Calculated properties

When the reaction HfI4 → HfI3* + I* on a-Si3N4 slab terminated by NH2 (4.3 nm⁻²) and NH (4.3 nm⁻²) (1.16 nm² cell) is calculated with r2SCAN+rVV10 (remark: its edge-sharing tetrahedra may be unusually reactive; one patch of a glass that a learned potential made; the slab has a lower form), the newly formed I-Si bond length in the product is 2.46 Å.